amorphous InGaZnO₄, Zn atom (bonded to 5 O; to 4 O without the defect; 3.44 Å from the defect) at interstitial H (charge +1; as a hydroxyl; nearest metals Ga at 2.4 Å, Zn at 2.6 Å, Ga at 2.6 Å, Ga at 3.1 Å and Zn at 3.1 Å) by HSE06 on r²SCAN geometries (remark: such values missed their lab check; a learned potential made the glass) → ⁶⁷Zn quadrupole coupling C_Q (eQV_zz/h) 34.2 MHz